Calculated properties

Zn$_2$Rh$_3$Si$_2$ (R$\bar{3}$m, #166)
functional: r2SCAN
average partial charge on rhodium by Bader partitioning: -0.86 e
average partial charge on zinc by Bader partitioning: 0.43 e
average partial charge on silicon by Bader partitioning: 0.87 e

CuRh$_2$Ti (P4/mmm, #123)
functional: r2SCAN
maximum ρλ over the transport axes: 16.0 ×10⁻¹⁶ Ω m²

Y3As2P (P-3m1)
functional: r2SCAN
average partial charge on yttrium by Bader partitioning: 1.84 e
average partial charge on arsenic by Bader partitioning: -1.82 e
average partial charge on phosphorus by Bader partitioning: -1.89 e

Sr3SmRhO6 (R-3c)
functional: r2SCAN
shear modulus μ: 62.8 GPa
modulus of elasticity in tension: 160 GPa
Poisson's coefficient ν: 0.27
mass density: 6.38 g/cc
hydrostatic bulk modulus: 115 GPa
universal anisotropy index (5G_V/G$_R$ + K$_V$/K$_R$ − 6): 0.37

Sr4HfP4 (P-43n)
functional: r2SCAN+rVV10
elastic stiffness constant C$_{11}$: 82.1 GPa
elastic stiffness constant C$_{12}$: 34.7 GPa
elastic stiffness constant C$_{44}$: 25.9 GPa

Cu$_4$Pd$_5$Mo (P4/mmm, #123)
functional: r2SCAN
Mo-4d N(E$_F$) per eV per Mo atom: 1.17
Pd-4d N(E$_F$) per eV per Pd atom: 0.42
Cu-3d N(E$_F$) per eV per Cu atom: 0.22

sodium hexafluorotantalate (Fm$\bar{3}$m, #225)
functional: r2SCAN
average partial charge on sodium by Bader partitioning: 0.92 e
average partial charge on tantalum by Bader partitioning: 3.31 e
average partial charge on fluorine by Bader partitioning: -0.70 e

Ga$_4$Cu$_2$La$_3$ (Cm, #8)
functional: r2SCAN
shear modulus μ: 37.1 GPa
modulus of elasticity in tension: 92.1 GPa
Poisson's coefficient ν: 0.24
mass density: 6.93 g/cc
hydrostatic bulk modulus: 57.5 GPa
universal anisotropy index (5G_V/G$_R$ + K$_V$/K$_R$ − 6): 0.46